Simulation summary

1. chalcopyrite LiInSe2 (I-42d): MACE-MPA-0 (machine-learned potential) formation enthalpy -0.89 eV/atom
2. ZrTaCSi (R3m): PET-OMAD-S (machine-learned potential) formation enthalpy -0.67 eV/atom
3. GeHf2O6 (C2): MACE-MPA-0 (machine-learned potential) formation enthalpy -2.95 eV/atom
4. Sn₃Se₂Te (P3̄m1): SevenNet-0 (machine-learned potential) formation enthalpy -0.40 eV/atom
5. SnGeRhVSe₆, 2D sheet: optB86b-vdW (remark: doubtful: it includes the strain energy of another functional's geometry) formation enthalpy -0.28 eV/atom
6. Sc₃AlN₄ (Pm3̄m): PET-MAD-S 1.6 (machine-learned potential) formation enthalpy -1.93 eV/atom
7. Ba2FeSnO6 (Cmmm): DFT-PBEsol formation enthalpy -2.13 eV/atom
8. NbPO5 (P4/nmm), started as P4/n: DFT-PBEsol formation enthalpy -2.56 eV/atom
9. CaPd₂As₂ (I4/mmm): DFT-r2SCAN (remark: doubtful: it includes the strain energy of another functional's geometry) formation enthalpy -0.79 eV/atom
10. Ti₃TaSi₄ (Pmmm): TPSS formation enthalpy -0.51 eV/atom
11. Ba₃HfZr₂O₉ (P4/mmm): SevenNet-0+D3(BJ) (machine-learned potential) formation enthalpy -3.41 eV/atom
12. Pb₂PH (P3m1): PET-OMat-S (machine-learned potential) formation enthalpy 0.22 eV/atom
13. Li16Ta2As8O (R-3): MACE-MPA-0 (machine-learned potential) formation enthalpy -0.77 eV/atom
14. K₂PbSnCl₆ (P4/mmm): DFT-r2SCAN formation enthalpy -1.56 eV/atom
15. NiCuGe2 (Pnnm): PET-OMat-S (machine-learned potential) formation enthalpy -0.09 eV/atom
16. SnSiO4 (P2): SevenNet-l3i5 (machine-learned potential) formation enthalpy -2.03 eV/atom
17. ZrTa5C6 (P-3m1): DFT-r2SCAN formation enthalpy -0.81 eV/atom
18. GdFe₄B (P6/mmm): PBE+U formation enthalpy -0.21 eV/atom
19. SiO₂ (Pna2₁): DFT (LDA) formation enthalpy -3.14 eV/atom; vs measured: SiO2 (low quartz, P3121): formation enthalpy = -910.86 kJ/mol (298.15 K, fluorine combustion calorimetry)
20. TeMoO₆ (I4/m): TPSS (remark: doubtful: it includes the strain energy of another functional's geometry) formation enthalpy -1.28 eV/atom
21. LuAg₂In (Fm3̄m): revTPSS (remark: doubtful: it includes the strain energy of another functional's geometry) formation enthalpy -0.37 eV/atom
22. L12 Ni3Fe (Pm-3m): DFT-r2SCAN (remark: doubtful: it includes the strain energy of another functional's geometry) formation enthalpy -0.12 eV/atom
23. Hf₂ZrGeO₈ (R3m): DFT-PBEsol formation enthalpy -2.95 eV/atom
24. HgBa2CuO4 (P4/mmm): DFT-PBEsol formation enthalpy -1.68 eV/atom